First-principles data

Q: What does WC give for Ir substituting for Pt (site 3 of 3) in V4Pt5Pd (space group P4/mmm) (20% Ir)?
A: The density of states within about 0.4 eV of the Fermi level is 0.872 states/eV per atom.

Q: What does GGA-PBEsol give for Co4SiGe (space group Pmn21)?
A: The magnetic moment is 0.18 μB/atom.

Task: estimate the vdW-DF3-opt2 result for tetragonal CsRbK2Na4Se4 (space group I4mm).
Answer: electron effective mass 0.24 m_e

Task: estimate the r²SCAN+D3(BJ)-ATM result for monoclinic InAl3P3As(010) (space group Cm) (film thickness 9.9 Å).
Answer: theoretical smallest direct gap 1.567 eV